Ni3Sn-type lanthanum trialuminide (space group P6_3/mmc) | r2SCAN | net magnetization 0.00 Bohr magnetons per atom
BeCdS2 (space group Pna2_1) | r2SCAN | ΔE for the lowest-energy site swap of two unlike atoms 0.84 eV
β-chromic phosphate, (111) slab | r2SCAN+U+rVV10 | specific surface energy 1.45 J/m²
Sc4SbTe4 (space group C2/m) | r2SCAN+rVV10 | computed energy gap 0.00 eV
Ba2NF (space group R-3m) | r2SCAN | modulus of elasticity in shear 25 GPa | modulus of elasticity 65 GPa
AlMg2Tm3 (space group Cmmm), (110) slab | r2SCAN | specific surface energy 1.15 J/m²
VGa2O4 (space group Imma) | r2SCAN+rVV10 | maximum local moment m_max 2.06 μ_B | μ0M 0.00 T | E(lowest non-FM order) − E(FM) -121 meV per magnetic atom
Y8GeSi7O28 (space group Cm) | r2SCAN0 | formation energy per atom -3.49 eV atom⁻¹